| formula | symmetry | method | V/N [Å³/atom] |
|---|---|---|---|
| C3 Lu1 Pb1 Ta1 Zr2 | No. 186 | r2SCAN meta-GGA | 15.6 |